Calculated properties

We ran r2SCAN on ZrMn2 (P63/mmc) and found that its largest site-resolved magnetic moment is 3.42 μB, its magnetization is 0.00 T, its magnitude of the spin polarisation P at the Fermi energy is 0.00 % and its energy of the lowest non-ferromagnetic order relative to the ferromagnetic state is -149 meV per magnetic atom.
We ran r²SCAN+rVV10 on ordered Hg$_{0.2}$Cd$_{0.8}$Se (R3m, No. 160) and found that its crystal density is 6.09 g/cm³, its E$_{compound}$ − E$_{competing}$ phases is 7 meV per atom and its cohesion energy is 2.58 eV per atom.
When In2Ga3P3S3 (Pmm2) is calculated with HSE06, the net magnetization is 0.00 μB per atom.
We ran r2SCAN on Zr$_2$NbC$_3$ (P$\bar{3}$m1, No. 164) and found that its compression modulus is 257 GPa.
When Pr$_2$Ti$_2$O$_5$S$_2$ (I4/mmm, No. 139) is calculated with HSE06 (remark: 4f levels left out), the calculated E$_{gap}$ is 2.06 eV.
We ran r2SCAN on TiMoC$_2$ (P6$_3$/mmc, No. 194) and found that its net magnetization is 0.00 μB per atom.
We ran r2SCAN on the CaAg$_2$S$_2$(0001) surface (P$\bar{3}$m1, No. 164) and found that its surface energy per unit area is 0.47 J/m^2.
When the HfGeTe$_4$(010) surface (Cmc2$_1$, No. 36) is calculated with r²SCAN+rVV10, the surface energy per unit area is 0.19 J/m^2.
When ordered Cd$_{0.5}$Zn$_{0.5}$Te (P$\bar{4}$m2, No. 115) is calculated with r²SCAN+rVV10, the cell volume per atom is 31.2 Å^3/atom.
When SrPd$_5$Sn$_3$ (Pnma, No. 62) is calculated with RPBE (remark: on (100)), the PZC (RPBE) is -1.84 V and the electrochemical double layer capacitance per unit area at the RPBE level is 14.8 μF/cm².
When ScAuIn (P-62m) is calculated with r2SCAN, the cell volume per atom is 20.4 Å^3/atom.
We ran r²SCAN+rVV10 on SrCa(CO3)2 (Pmc21) and found that its equilibrium morphology sphericity is 0.92.
When AgHg2BSe4 (I-4) is calculated with QSGW, the calculated E$_{gap}$ is 0.96 eV.
We ran DD-RSH-CAM on Cd$_5$OS$_4$ (I$\bar{4}$m2, No. 119) and found that its calculated fundamental gap at the DD-RSH-CAM level is 2.35 eV.
We ran r²SCAN+rVV10 on N at an interstitial site in GeAsTe$_2$ (P4/mmm, No. 123) and found that its single-atom nitrogen binding energy in the host is -1.18 eV, its change in cell volume induced by one extra nitrogen atom is 89.5 Å3 and its change in total magnetization of the cell upon insertion of one N atom is 0.00 μB.
When the MgAg$_7$Zn$_4$(001) surface (Cmmm, No. 65) is calculated with r2SCAN, the surface energy per unit area is 1.02 J/m^2.
When Lu$_8$Y$_7$GaO$_{16}$(O$_2$)$_8$ (Cm, No. 8) is calculated with r2SCAN, the formation energy from the elements is -3.09 eV per atom.
We ran HSE06+D3 on Er$_3$Cu$_3$Sb$_4$ (I$\bar{4}$3d, No. 220) and found that its formation energy from the elements is -0.91 eV per atom.
When the (11-22) surface of MoP (P-6m2) is calculated with r2SCAN, the work function φ is 4.54 eV.
When the barium hexagallate(10$\bar{1}$0) surface (P6$_3$mc, No. 186) is calculated with r2SCAN, the surface energy per unit area is 1.67 J/m^2.
When the CuPO$_3$(10$\bar{1}$1) surface (R$\bar{3}$, No. 148) is calculated with r2SCAN, the ionization potential is 5.74 eV.
We ran r²SCAN, against HSE06's band edges on N at an interstitial site in AgCu$_2$SbSe$_4$ (I$\bar{4}$2m, No. 121) and found that its donor ionisation energy (E$_C$ − E$_D$) is 0.19 eV and its deepest defect level measured from the nearest band edge is 0.09 eV.
When Li$_5$Bi (P$\bar{3}$m1, No. 164) is calculated with r2SCAN, the crystal density is 3.59 g/cm³, the E$_{compound}$ − E$_{competing}$ phases is 20 meV per atom, the cohesion energy is 2.10 eV per atom and the density of states at the Fermi energy is 0.12 per eV per atom.
We ran r²SCAN+rVV10 on WSb$_3$C$_8$N$_8$H$_{20}$F$_{24}$ (P1, No. 1) and found that its formation energy from the elements is -1.29 eV per atom.